DFT results

At the rSCAN level, hexagonal CoRh (P-6m2, hexagonal) (-1.2% biaxial strain in the (10-10) plane) shows a computed band-gap energy of 0.00 eV.
At the DFT (PBE) level, Li2MnFeO4 (I-4m2) (+1% uniaxial strain along [110]) shows a computed band-gap energy of 0.00 eV.